Computed values

Within r2SCAN meta-GGA, a vacancy of O next to a vacancy of Zr in ZrSiO4 in I41/amd (charge -2) is found to have an average Bader charge of 2 O atoms 3.3 Å from the defect center of -1.49 e, a net atomic charge from Bader analysis for one Si atom 3.3 Å from the center of the defect of 3.19 e, an average Bader charge of 3 O atoms 3.4 Å from the defect center of -1.47 e, a net atomic charge from Bader analysis for one Si atom 3.5 Å from the center of the defect of 3.16 e, a net atomic charge from Bader analysis for one O atom 3.5 Å from the center of the defect of -1.53 e and an average Bader charge of 2 Zr atoms 3.6 Å from the defect center of 2.73 e. the bimolecular gas-phase exchange MoF<sub>6</sub> + Al(CH<sub>3</sub>)<sub>2</sub>Cl → MoClF<sub>5</sub> + Al(CH<sub>3</sub>)<sub>2</sub>F was studied in transition-state theory with Eckart tunneling on r2SCAN-D4//ωB97X-D3(BJ) (remark: not checked against measurements), where its log₁₀[k<sub>∞</sub>(100 °C)/(cm³ molec⁻¹ s⁻¹)] equals -16.4, its log₁₀[k<sub>∞</sub>(200 °C)/(cm³ molec⁻¹ s⁻¹)] equals -16.0, its log₁₀[k<sub>∞</sub>(300 °C)/(cm³ molec⁻¹ s⁻¹)] equals -15.7 and its log₁₀[k<sub>∞</sub>(400 °C)/(cm³ molec⁻¹ s⁻¹)] equals -15.5. Rh (fcc) sigma-3 (112)[1-10] symmetric tilt grain boundary containing Mg (lowest-energy site, one solute atom per 0.71 nm²) was studied in r2SCAN meta-GGA, where its nearest Rh neighbor distance of the Mg solute equals 2.64 Å, its Mg solute charge from Bader analysis equals 1.61 e and its Voronoi volume of the Mg solute equals 15.7 Å^3. A Zn atom (bonded to 4 O; 3.09 Å from the defect) at an O vacancy (charge 0; the missing O was bonded to 3 In; nearest metals In at 1.7 Å, In at 1.8 Å, In at 2.1 Å, Zn at 3.1 Å and In at 3.2 Å) in am-InGaZnO<sub>4</sub> was studied in LAK on r2SCAN geometries (remark: such values missed their lab check; a learned potential made the glass), where its C_Q(⁶⁷Zn) equals 28.8 MHz. Tetrakis(dimethylamido)titanium adsorbed on amorphous SiO<sub>2</sub> surface with an OH density of 4.1 nm⁻² (1.45 nm² periodic slab model) was studied in ωB97M-V//r2SCAN+rVV10 (remark: not checked against measurements; one patch of a glass that a learned potential made; the slab has a lower form), where its energy change on adsorption of the intact molecule (negative if bound) equals -1.20 eV. A nitrogen-vacancy complex in Ge-I (spin magnetic moments of 0 and 1 μB in charge states -1 and -2, respectively) was studied in DD-r2SCAN (remark: the spin is unsure; depends on the cell's size; such values missed their lab check), where its ΔE<sub>rel</sub> at q = -1, initial geometry q = -2 equals 0.04 eV, its mean number of phonons emitted (Huang–Rhys factor) on relaxing in charge state -1 from the charge -2 geometry equals 4.7, its effective vibrational energy ħΩ of the charge -1 state along the -1/-2 configuration coordinate equals 9 meV, its ΔE<sub>rel</sub> at q = -2, initial geometry q = -1 equals 0.07 eV, its mean number of phonons emitted (Huang–Rhys factor) on relaxing in charge state -2 from the charge -1 geometry equals 6.9 and its effective vibrational energy ħΩ of the charge -2 state along the -1/-2 configuration coordinate equals 10 meV. HCl adsorbed on Si(100)-(2×1), with one OH and one H on each dimer, and every OH on the same side of the row (coverage 0.85 per nm², intact) was studied in r2SCAN+rVV10, where its q<sub>ads</sub> (Bader, net) equals -0.04 e and its vacuum energy level shift on adsorption equals 0.29 eV. The reaction Hf(OCH3)2* + F* + CH3OH(g) → Hf(OCH3)3* + HF(g) at a top Hf atom (originally bonded to 6 F) on HfF<sub>4</sub>(100) (in-plane supercell area: 1.52 nm2) was studied in r2SCAN+rVV10 (remark: not checked against measurements; a state may be metastable), where its ΔE of ligand uptake equals 0.41 eV. the gas-phase dissociation OsMe3 → OsMe2 + CH3 was studied in B2GP-PLYP-D3(BJ)//ωB97X-D3(BJ) (remark: not checked against measurements), where its BDE(0 K) equals 2.62 eV. Within HSE06-D3//r2SCAN+rVV10, TaF5 adsorbed on amorphous HfO2 with 6.7 OH per nm² (coverage 0.84 per nm², intact) (remark: not checked against measurements; one small patch, and a learned potential made the glass; counts from the monomer, though the vapour can be largely dimers) is found to have an electronic adsorption energy ΔE<sub>ads</sub>, exothermic negative of -2.36 eV. the gas-phase reaction LaCl2(NEt2) → LaCl2 + NEt2 was studied in a collision-limit estimate on r2SCAN-D4//PBE0-D3(BJ) (remark: not checked against measurements), where its log10 of the upper limit to the high-pressure-limit rate constant (s⁻¹) at 200 °C equals -19.3, its log10 of the upper limit to the high-pressure-limit rate constant (s⁻¹) at 300 °C equals -12.6 and its log10 of the upper limit to the high-pressure-limit rate constant (s⁻¹) at 400 °C equals -7.9. gaseous TaCl4(NEtMe) (name: tetrachloro(ethylmethylamido)tantalum) was studied in ωB97M-V//ωB97X-D3(BJ) (remark: not checked against measurements), where its vertical IE equals 9.69 eV, its vertical electron affinity (VEA) equals 1.83 eV, its EA (adiabatic) equals 2.12 eV and its first VDE of the corresponding monoanion equals 2.51 eV. the gas-phase dissociative ionization e⁻ + Cu(O2CH)2 → Cu(O2CH)⁺ + O2CH + 2 e⁻ was studied in PBE0-D3(BJ)//ωB97X-D3(BJ) (remark: not checked against measurements), where its thermochemical threshold at 0 K equals 12.35 eV. the gas-phase abstraction WF6 + SiH3 → WF5 + SiH3F was studied in transition-state theory with Eckart tunneling on r2SCAN-D4//ωB97X-D3(BJ) (remark: not checked against measurements; strong spin-orbit coupling is left out), where its log₁₀[k<sub>∞</sub>(100 °C)/(cm³ molec⁻¹ s⁻¹)] equals -15.7, its log₁₀[k<sub>∞</sub>(200 °C)/(cm³ molec⁻¹ s⁻¹)] equals -15.1, its log₁₀[k<sub>∞</sub>(300 °C)/(cm³ molec⁻¹ s⁻¹)] equals -14.6 and its log₁₀[k<sub>∞</sub>(400 °C)/(cm³ molec⁻¹ s⁻¹)] equals -14.2. Within transition-state theory on optB88-vdW//r2SCAN+rVV10, the reaction PH3 → PH2* + H* (opening one of the surface's Si-Ge bonds) on Si0.5Ge0.5(100)-(2×1), with one H on each dimer atom (1.22 nm² cell, gas at 10 Pa) (remark: r2SCAN+rVV10 missed its lab check on sticking probabilities; one random arrangement of the alloy; the product can fall back, so it assumes a further step that takes 1 s) is found to have a log10(net TOF / s⁻¹) at 150 °C, without competing reactions of -14.3, a log10(net TOF / s⁻¹) at 250 °C, without competing reactions of -11.3, a log10(net TOF / s⁻¹) at 350 °C, without competing reactions of -9.5 and a log10(net TOF / s⁻¹) at 450 °C, without competing reactions of -9.2. Interstitial titanium in ferroelectric LiTaO<sub>3</sub> in R3c (chemical potentials referenced to the elemental phases) was studied in HSE06 hybrid DFT (remark: a lower state may be missing; the guest may have taken a host atom's site; a hybrid suits this metal reservoir poorly; not checked against measurements), where its E<sub>form</sub> (E<sub>F</sub> at midgap) equals -5.75 eV, its stable charge state q at midgap E<sub>F</sub> equals 4 e, its formation energy (charge +4, Fermi level at VBM) equals -16.72 eV, its formation energy (charge +3, Fermi level at VBM) equals -13.05 eV, its formation energy (charge +1, Fermi level at VBM) equals -3.34 eV and its formation energy (charge 0, Fermi level at VBM) equals 1.86 eV. single Al atom on freestanding 1T-PtS<sub>2</sub> monolayer with one S vacancy in the top S layer was studied in r2SCAN+rVV10 (remark: not checked against measurements; may not be converged; assumes that the spin changes freely), where its E<sub>b</sub>(top→bottom) through the sheet, referenced to the landing site equals 2.21 eV and its energy barrier for penetration through the sheet from below, measured from the landing site equals 0.43 eV. the loss of H⁻ from GeH<sub>2</sub>(SiH<sub>3</sub>) on gas-phase electron attachment to leave neutral GeH(SiH<sub>3</sub>) was studied in CCSD(T)//ωB97X-D3(BJ) (remark: not checked against measurements), where its thermochemical threshold at 0 K equals 1.85 eV. the gas-phase dissociation MoCl3(OiPr) → MoCl2(OiPr) + Cl was studied in r2SCAN-D4//ωB97X-D3(BJ) (remark: not checked against measurements), where its BDE(0 K) equals 3.63 eV. Within ωB97M-V/C-PCM//B3LYP-D4, the H<sub>2</sub>SO<sub>4</sub>-facilitated splitting of the Si–N linkage of Si(NHSiH<sub>3</sub>)<sub>2</sub>F-NHSiH<sub>3</sub> (a molecular model of silicon nitride) by water in aqueous media (with 3 extra water molecules treated explicitly, 1 mol L⁻¹ preassembled etchant, via an associative pathway) (remark: this method missed its lab check; no saddle was found, so a constrained structure stands in for it) is found to have an activation free energy from the separated reactants to the first transition state (Si–O bond formation) at 25 °C of 55.5 kJ/mol. Within r2SCAN+rVV10 with HSE06 band edges + a hydrogenic model with r2SCAN's band mass, an arsenic atom occupying a tin lattice site in α-SnO in P4/nmm (growth conditions chosen to minimise the dopant's formation energy, chemical potentials of -0.2 eV (As) and 0 eV (Sn) referenced to the elements) (remark: an unsure finite-size correction; not checked against measurements) is found to have a formation energy (charge 0, Fermi level at VBM) of 2.08 eV. Within RPBE on rescaled r2SCAN geometries, a substrate-free layer, 2.9 nm thick, parallel to the (100) plane of CuAl<sub>2</sub> in I4/mcm (29 atomic planes thick, aluminum outermost on each side, initially 1.09 Å from the aluminum plane beneath, conduction along [001] at 300 K) (remark: not checked against measurements) is found to have a ballistic conductance normalised to width of 34.3 G₀/nm, a ballistic conductance per unit cross-sectional area of 0.900 ×10¹⁵ S/m², a ballistic conductance per unit area relative to bulk of 0.797 and a conductivity relative to bulk at the same constant relaxation time of 0.649. Within HSE06 hybrid DFT, Be/Sn co-substituted wurtzite AlN with cation-site fractions of 8.33% Be and 8.33% Sn (stress-free, Al<sub>40</sub>Be<sub>4</sub>Sn<sub>4</sub>N<sub>48</sub> SQS supercell, one configuration, monodomain) (remark: not checked against measurements) is found to have a C<sub>11</sub> of 383 GPa, a C<sub>12</sub> of 134 GPa, a C<sub>13</sub> of 109 GPa, a C<sub>33</sub> of 352 GPa and a C<sub>44</sub> of 114 GPa. A C atom (bonded to O and 3 C) of gaseous 1-methoxy-2-methyl-2-propanol (Hmmp) (isolated molecule) was studied in RPBE ΔSCF on r2SCAN+rVV10 geometries, where its C 1s binding energy (referenced to the vacuum level, calibrated to one measured line) equals 291.99 eV and its C 1s binding energy shift relative to C bonded to 4 H in gas-phase CH<sub>4</sub> equals 1.15 eV. Within DD-PBE0, F on O's site in amorphous In-Zn oxide (In:Zn = 2:1) (at an O site originally bonded to In at 2.04 Å, In at 2.05 Å, In at 2.11 Å, Fermi level at the conduction band minimum, against ½F2 and ½O2) (remark: a learned potential made the glass; not checked against measurements; one site in one model; the ion has left its site, so it's more like an interstitial near a neutral vacancy) is found to have a formation energy in charge state -1 of 0.25 eV. the surface reaction CHCCHCHC(ad) → CCHCHC(ad) + CH(ad) on Si-terminated TiSi<sub>2</sub>(021) (C49 phase, axis order a < c < b) was studied in optB88-vdW//rev-vdW-DF2 (remark: the same calculation in rev-vdW-DF2 missed its lab check; the barrier may be too low, as DFT didn't follow the whole path), where its activation energy (E<sub>a</sub>) relative to the adsorbed reactant state equals 1.57 eV. Within ωB97M-V//ωB97X-D3(BJ), gaseous Fe(dmbd)(CO)2 (name: dicarbonyl(2,3-dimethylbutadiene)iron) is found to have a Fe 3d character of the added electron's orbital in the geometry-optimised anion of 47 %, a C 2p character of the added electron's orbital in the geometry-optimised anion of 33 %, an O 2p character of the added electron's orbital in the geometry-optimised anion of 16 % and a root-mean-square radius of the excess electron's orbital at the optimized anion geometry of 1.7 Å. Within DFT-LDA, Ca/Zr co-substituted wurtzite AlN with cation-site fractions of 25% Ca and 25% Zr (stress-free, Al<sub>24</sub>Ca<sub>12</sub>Zr<sub>12</sub>N<sub>48</sub> SQS supercell, one configuration, monodomain) (remark: not checked against measurements) is found to have a piezoelectric tensor component e<sub>33</sub> of 3.29 C/m², a piezoelectric tensor component e<sub>31</sub> of -0.52 C/m², a piezoelectric tensor component e<sub>15</sub> of -0.31 C/m² and an effective piezoelectric stress coefficient e<sub>31</sub>,f of a clamped film of -3.31 C/m². HfAl in Cmcm (stoichiometric crystal) was studied in PBEsol + transition-state theory with r2SCAN vibrations (remark: the same calculation in r2SCAN missed its lab check on diffusion in compounds; a lower path may exist), where its activation energy for net-transport (not tracer) diffusion of Hf along the b axis at 300 °C equals 4.83 eV, its log10 of the mass-transport (non-tracer) diffusion coefficient of Hf along the b axis in cm²/s at 100 °C equals -65.2, its log10 of the mass-transport (non-tracer) diffusion coefficient of Hf along the b axis in cm²/s at 300 °C equals -42.4 and its log10 of the mass-transport (non-tracer) diffusion coefficient of Hf along the b axis in cm²/s at 400 °C equals -36.1. the reaction Ru(EtCp)2* + O* → Ru(EtCp)* + cyclo[C(CH2CH3)(O)CHCHCHCH]* on Ru(10-15) was studied in optB88-vdW//rev-vdW-DF2 (remark: the same calculation in rev-vdW-DF2 missed its lab check; a much lower path may exist; only an estimate, as no saddle converged), where its barrier height from the separately adsorbed reactants equals 1.31 eV. the gas-phase EI fragmentation pathway RuOI + e⁻ → RuI + O⁺ + 2e⁻ was studied in r2SCAN-D4//ωB97X-D3(BJ) (remark: not checked against measurements; a ground state's spin is unsure), where its thermochemical threshold at 0 K equals 18.90 eV. Within r2SCAN+rVV10//rev-vdW-DF2, the reaction Ir(EtCp)* → Ir* + (EtCp)* on Al/Ir-terminated IrAl(110) (remark: this method puts whole depositions too far uphill) is found to have a ΔE<sub>rxn</sub> (species adsorbed separately) of 1.19 eV.